According to r2SCAN, the Y-Si pair (YGe–SiGe) in α-quartz germanium dioxide (space group P3_121) (charge -1, C1 symmetry, local vibrational mode: the 6th highest of 7, in a phonon gap) (remark: its lab check passed, but had no case like this; the structure may be metastable in r2SCAN) has a harmonic vibrational frequency of 385 1/cm and a harmonic frequency with the defect's ²⁸Si replaced by ³⁰Si of 382 1/cm.
According to rev-vdW-DF2, the band of the bend of OH bonded to Ti (mixed with the torsion of OH bonded to Ti; the 3rd highest in wavenumber of 4 such; 2 modes per cell) on hydroxylated anatase TiO2(001), with 4.7 terminal OH per nm² (1.3 nm² cell) (remark: such values missed their lab check in r2SCAN+rVV10; the real surface's full reconstruction is left out) has an intensity-weighted mean harmonic frequency of 747 1/cm.
At the transition-state theory on rev-vdW-DF2 with r2SCAN+rVV10's prefactor level, a lone Na adatom on F/Si(111) with every first-layer Si atom bearing one F (remark: the same calculation in r2SCAN+rVV10 missed its lab check on barriers; an idealized termination) shows an adatom hop rate per path along the easy diffusion direction at 25 °C of 3.3e+09 s⁻¹, an adatom hop rate per path along the easy diffusion direction at 100 °C of 1.3e+10 s⁻¹, an adatom hop rate per path along the easy diffusion direction at 250 °C of 6.6e+10 s⁻¹ and an adatom hop rate per path along the easy diffusion direction at 400 °C of 1.6e+11 s⁻¹.
At the r2SCAN level, C at the N position (CN) in c-boron nitride (net spin 0 μB at charge +1 and 1 μB at charge 0) (remark: one charge would lose its carrier to a band) shows a mass-weighted displacement ΔQ between charge states +1 and 0 of 0.45 amu^½ Å and a maximum displacement of any atom between the q = +1 and q = 0 geometries of 0.08 Å.
At the HSE06 level, the N-B pair (NO–BSi) in low quartz (silica) (in its lowest form at each charge) (remark: not checked against measurements) shows a ΔV_rel (q = -1, EF = EV) of -12.8 Å^3 and a relaxation volume of the defect with charge -1, electron chemical potential at the CBM of -29.7 Å^3.
According to r2SCAN on r2SCAN+rVV10 geometries, intact adsorbed acetic acid on hydroxylated hexagonal La2O3(0001) surface at a coverage of 10.0 OH nm⁻² (coverage 0.83 per nm²) (remark: one of several forms of this termination; the surface is metastable, as it has a lower form; at best metastable, as a reacted form is lower; a bond of the surface opens) has a change in vacuum level on adsorption (after minus before) of 0.37 eV.
At the r2SCAN level, an O atom (bonded to 2 In and 1 Ga; 3.40 Å from the defect) at an O vacancy (charge +2; the missing O was bonded to 2 In and 1 Zn; nearest metals Zn at 1.7 Å, In at 2.5 Å, In at 2.6 Å, In at 3.4 Å and In at 3.5 Å) in amorphous indium gallium zinc oxide with an atomic ratio of In:Ga:Zn = 10:1:1 (remark: not checked against measurements; a learned potential made the glass; without the cell's charged background, about 0.2 eV higher per unit of positive charge; with the core hole its sign may differ) shows an initial-state chemical shift of the O 1s binding energy from its mean in the defect-free film of -0.03 eV and an initial-state O 1s core-level binding energy shift relative to the same atom in the defect-free structure of 0.33 eV.
At the harmonic transition-state theory on RPBE//rev-vdW-DF2 level, the reaction Rh(Me-amd)(CO)2* → Rh(Me-amd)(CO)* + CO* on Rh(111) precovered with 7.6 CO per nm² (1.57 nm² cell, Me-amd: N,N'-dimethylacetamidinate) (remark: may be too fast, as any rise to the separated fragments isn't counted; the reactant is unbound in this method, so this means little) shows a log₁₀ of the forward rate constant kf (s⁻¹) at 200 °C of 13.0, a log₁₀ of the forward rate constant kf (s⁻¹) at 300 °C of 13.1 and a log₁₀ of the forward rate constant kf (s⁻¹) at 400 °C of 13.1.